formula & symmetry & theory & interband ε$_2$ averaged over 800–2500 nm \\
\hline
Hf$_2$NbGe$_6$ & C222 & r2SCAN meta-GGA & 32 \\
TaNb$_4$Cu$_4$Si$_4$ & I4/m & r2SCAN meta-GGA & 38 \\
ZnPt$_3$O$_8$ & R$\bar{3}$m & r2SCAN+rVV10 & 5.5 \\
Zr$_2$CuSb$_3$ & P$\bar{4}$m2 & r2SCAN meta-GGA & 25 \\
Ag$_9$Ga$_2$Sn & P4/mmm & r2SCAN meta-GGA & 33 \\
Ta4IrC2 & Cmcm & r2SCAN meta-GGA & 43 \\
CaCoZn$_2$Ga & P4/mmm & r2SCAN meta-GGA & 10 \\
Ca$_4$AgAuN & Cmcm & r2SCAN meta-GGA & 20 \\
Ba2GaBi3 & Pmm2 & r2SCAN+rVV10 & 20 \\
Ti2RhSi2 & C2/m & r2SCAN meta-GGA & 34 \\
Pd$_8$AuGe$_2$ & Immm & r2SCAN meta-GGA & 45 \\
Mn$_6$AlSi & P4/mmm & r2SCAN meta-GGA & 29 \\
HfTi$_2$ & P6/mmm & r2SCAN meta-GGA & 41 \\
Hf2MnCu & P4/mmm & r2SCAN meta-GGA & 36 \\
Sc$_4$SiSeS$_2$ & P2/m & r2SCAN meta-GGA & 9.2 \\
Cu$_8$Se$_3$S$_3$ & R$\bar{3}$m & r2SCAN meta-GGA & 34 \\
Zr$_5$Ru$_6$Ga & Immm & r2SCAN meta-GGA & 25 \\
MnNiRuZn & P4mm & r2SCAN meta-GGA & 37 \\
Y6ZnTe5 & C2/m & r2SCAN+rVV10 & 12 \\
Ca$_5$Pd$_2$Ag & I4/mcm & r2SCAN meta-GGA & 33 \\
Ta$_2$TeSe$_2$ & C2/m & r2SCAN+rVV10 & 13 \\
Ca$_2$Pt$_3$AuZn$_4$ & P$\bar{4}$m2 & r2SCAN meta-GGA & 45 \\
HoFe2B2 & #139 & r2SCAN meta-GGA & 27 \\
BaMnAgAs2 & I-4m2 & r2SCAN meta-GGA & 11 \\